Computed values

Task: estimate the r²SCAN+SOC result for the (010) surface of In2GaP2Sb in Cm (6.3 Å film).
Answer: electron affinity 4.51 eV

Task: estimate the rev-vdW-DF2 result for the point defect v_S^{0} (site 2 of 2) in a sheet of Pt3S4SeTe (36-atom host supercell) (remark: doubtful).
Answer: electron affinity 4.24 eV

Task: estimate the HSE06 result for the As3B2In2P(010) surface in Cm (7.5 Å slab).
Answer: electron affinity 3.82 eV

Task: estimate the rVV10 result for a 2D sheet of PtSSe3Zr in Pm (2-layer-thick film) (remark: doubtful).
Answer: electron affinity 5.00 eV

Q: What does PBEsol give for the point defect Se_In^{0} in a sheet of InSSbSe2 (35-atom host supercell) (remark: doubtful: the cell isn't fully relaxed)?
A: The electron affinity is 4.68 eV.

Q: What does LDA give for the antifluorite Mg2Si(111) surface (7.3 Å slab)?
A: The electron affinity is 2.93 eV.

Q: What does HLE17 give for the pyrite-type N2Pt(001) surface (7.2 Å slab)?
A: The electron affinity is 6.17 eV.

Task: estimate the SCAN result for the point defect Te_S (next to 2 Sn and 1 Ti) in a sheet of S2Se6Sn3Ti (25% Te-doped) (remark: doubtful).
Answer: electron affinity 5.72 eV

Task: estimate the r²SCAN+rVV10 result for the rhombohedral CoLa2MnO6(11-20) surface (10.9 Å slab).
Answer: electron affinity 4.45 eV

Q: What does HISS give for the O6SrTa2(11-20) surface in P-31m (7.9 Å slab)?
A: The electron affinity is 2.60 eV.

Task: estimate the HSE06 result for the Be2HgSe4Zn(010) surface in Cm (5.8 Å slab).
Answer: electron affinity 3.62 eV

Task: estimate the MVS result for a sheet of ZnS2C2O6F6 in R-3 (1 layer).
Answer: electron affinity 1.19 eV

Task: estimate the HSE06 result for a 2D sheet of CoO8Re2 in P-3m1 (1 layer thick) (remark: doubtful).
Answer: electron affinity 4.71 eV

Task: estimate the HSEsol result for a 2D sheet of InS4Tl5 in C2/m (2-layer-thick film).
Answer: electron affinity 3.82 eV

Task: estimate the LDA result for the Al3As5BIn(11-20) surface in R3m (7.9 Å slab).
Answer: electron affinity 4.38 eV

Task: estimate the HLE16 result for the N2Te3Y4(010) surface in C2/m (8.1 Å slab).
Answer: electron affinity 3.62 eV